First-principles data

Sr2CaPd3Sb4 (space group P-4m2), neutral Sb-on-Pd antisite defect (5-fold site), simulation box of 30 atoms; SOGGA11; density of states N(E) averaged over approximately E_F ± 0.4 eV: 0.418 states/eV per atom
MgZr5In6 (space group P-1), Hf incorporated on the Zr sublattice (next to 8 In, 1 Mg and 3 Zr), 1 of 10 replaced; DFT (PBEsol); density of states N(E) averaged over approximately E_F ± 0.4 eV: 0.602 states/eV per atom